Calculated properties

Calculations on cubic perovskite strontium ferrate(IV) in #221 (species: O2) with r²SCAN yield an O2 release energy of 2.04 eV per molecule and a mass of O2 liberated in step 1 per unit mass of starting material of 2.1 %. Calculations on bismite (bismuth trioxide) with r²SCAN yield an O2 release energy of 4.28 eV per molecule and a mass of O2 liberated in step 1 per unit mass of starting material of 10.3 %.